When Co$_{22}$B$_{6}$Sb [Fm$\bar{3}$m, #225] is calculated with r²SCAN, the N(E$_{F}$) including spin-orbit coupling is 0.52 per eV per atom.
When V2MnFeIr2Al2 [P-4m2] is calculated with r²SCAN, the N(E$_{F}$) including spin-orbit coupling is 0.23 per eV per atom and the E$_{coh}$ (SOC) is 5.20 eV per atom.
When ZrPtAgIn [F$\bar{4}$3m, #216] is calculated with r²SCAN, the N(E$_{F}$) including spin-orbit coupling is 0.33 per eV per atom.
When Ta$_{3}$WB$_{4}$ [Amm2, #38] is calculated with r²SCAN, the N(E$_{F}$) including spin-orbit coupling is 0.28 per eV per atom and the E$_{coh}$ (SOC) is 7.63 eV per atom.
We ran r2SCAN+rVV10 on Rb$_{2}$Hg$_{2}$Bi [Immm, #71] and found that its N(E$_{F}$) including spin-orbit coupling is 0.40 per eV per atom.
When Sc$_{2}$PtAl$_{3}$ [R$\bar{3}$m, #166] is calculated with r²SCAN, the N(E$_{F}$) including spin-orbit coupling is 0.66 per eV per atom and the E$_{coh}$ (SOC) is 4.86 eV per atom.
When TiTaVIr [Pmmm] is calculated with r²SCAN, the N(E$_{F}$) including spin-orbit coupling is 0.54 per eV per atom and the E$_{coh}$ (SOC) is 6.34 eV per atom.
When Pt$_{9}$AuAl$_{2}$ [P4/mmm, #123] is calculated with r²SCAN, the N(E$_{F}$) including spin-orbit coupling is 0.95 per eV per atom.
We ran r²SCAN on CuMnPu$_{2}$O$_{8}$ [Cmmm, #65] and found that its N(E$_{F}$) including spin-orbit coupling is 0.36 per eV per atom.
We ran r²SCAN on HfPdAgIn [F$\bar{4}$3m, #216] and found that its N(E$_{F}$) including spin-orbit coupling is 0.36 per eV per atom.
We ran r²SCAN on LiMoOsAl [F$\bar{4}$3m, #216] and found that its N(E$_{F}$) including spin-orbit coupling is 0.08 per eV per atom.
When Cs$_{2}$TlCl$_{4}$ [I4/mmm, #139] is calculated with r2SCAN+rVV10, the N(E$_{F}$) including spin-orbit coupling is 0.12 per eV per atom.